Computed values

HSE06 on r2SCAN geometries predicts that an O atom (bonded to 3 In and 1 Ga; 2.91 Å from the defect) at interstitial H (charge -1; as a hydroxyl; nearest metals Ga at 2.4 Å, Ga at 2.7 Å, In at 2.7 Å, Ga at 2.8 Å and Ga at 3.1 Å) in amorphous indium gallium zinc oxide with an atomic ratio of In:Ga:Zn = 2:1:1 (remark: such values missed their lab check; a learned potential made the glass; the structure isn't a minimum in HSE06; it may ionize in a larger cell; metals trap two of the electrons, and in HSE06 such forms are almost never as stable as charge +1) has a quadrupole coupling C_Q of ¹⁷O of 2.58 MHz. DFT (r2SCAN) gives an O atom (bonded to 1 In, 1 Ga and 1 Zn; 3.76 Å from the defect) at interstitial H (charge -1; as a hydroxyl; nearest metals Ga at 2.4 Å, Zn at 2.5 Å, Zn at 2.5 Å, Ga at 2.8 Å and In at 3.0 Å) in amorphous indium gallium zinc oxide with an atomic ratio of In:Ga:Zn = 1:4:1 (remark: such values missed their lab check; a learned potential made the glass; it may ionize in a larger cell; metals trap two of the electrons, and in HSE06 such forms are almost never as stable as charge +1) a quadrupole coupling C_Q of ¹⁷O of 5.25 MHz and a field-gradient asymmetry η of 0.29. DFT (r2SCAN) predicts that an O atom (bonded to 3 In; 3.19 Å from the defect) at interstitial H (charge -1; as a hydroxyl; nearest metals In at 2.7 Å, In at 2.8 Å, In at 2.8 Å, Ga at 2.8 Å and Ga at 2.9 Å) in amorphous InGaZnO4 of low density (4.75 g/cm³) (remark: such values missed their lab check; a learned potential made the glass; it may ionize in a larger cell; metals trap two of the electrons, and in HSE06 such forms are almost never as stable as charge +1; includes a lasting rearrangement of the glass) has a quadrupole coupling C_Q of ¹⁷O of 5.40 MHz and a field-gradient asymmetry η of 0.69. DFT (r2SCAN) predicts that an O atom (bonded to 1 Ga and 3 Zn at 1.86 to 1.99 Å) in amorphous Ga-Zn oxide (Ga:Zn = 1:2) (defect-free, quenched sample 1) (remark: such values missed their lab check; a learned potential made the glass; the sign means little, as η is near 1) has a quadrupole coupling C_Q of ¹⁷O of -2.40 MHz and a field-gradient asymmetry η of 0.91. HSE06 on r2SCAN geometries gives an O atom (bonded to 2 In and 1 Ga; 2.80 Å from the defect) at an O vacancy holding one H (charge -1; as H on metal; the missing O was bonded to 4 In; nearest metals In at 2.0 Å, In at 2.1 Å, In at 2.2 Å, In at 2.8 Å and Ga at 3.3 Å) in amorphous In-Ga-O with In:Ga = 1:2 (remark: such values missed their lab check; a learned potential made the glass; metals trap two of the electrons, and in HSE06 such forms are almost never as stable as charge +1) a quadrupole coupling C_Q of ¹⁷O of 5.79 MHz. LAK on r2SCAN geometries predicts that an O atom (bonded to 3 In and 1 Ga; 3.21 Å from the defect) at interstitial H (charge +1; as a hydroxyl; nearest metals In at 2.6 Å, In at 2.7 Å, In at 2.7 Å, Ga at 2.9 Å and In at 3.0 Å) in amorphous indium gallium zinc oxide with an atomic ratio of In:Ga:Zn = 10:1:1 (remark: such values missed their lab check; a learned potential made the glass) has a quadrupole coupling C_Q of ¹⁷O of -2.19 MHz. LAK on r2SCAN geometries predicts that an O atom (neighbours Ga at 1.85 Å (which has 4 O), In at 2.08 Å (5 O), In at 2.10 Å (6 O); 2.51 Å from the defect) at interstitial H (charge -1; as H on metal; nearest metals In at 1.8 Å, In at 2.1 Å, Zn at 2.6 Å, Ga at 3.1 Å and In at 3.2 Å) in amorphous indium gallium zinc oxide with an atomic ratio of In:Ga:Zn = 3:1:2 (remark: such values missed their lab check; a learned potential made the glass; usually not the lowest form at this charge) has a quadrupole coupling C_Q of ¹⁷O of 4.70 MHz and a field-gradient asymmetry η of 0.26. DFT (r2SCAN) predicts that an O atom (bonded to 1 In, 2 Ga and 1 Zn; 3.33 Å from the defect) at an O vacancy (charge 0; the missing O was bonded to 1 In and 2 Ga; nearest metals In at 1.6 Å, Ga at 1.7 Å, Ga at 2.9 Å, In at 3.1 Å and Zn at 3.4 Å) in amorphous indium gallium zinc oxide with an atomic ratio of In:Ga:Zn = 1:2:1 (remark: such values missed their lab check; a learned potential made the glass; includes a lasting rearrangement of the glass) has a quadrupole coupling C_Q of ¹⁷O of -1.72 MHz and a field-gradient asymmetry η of 0.81.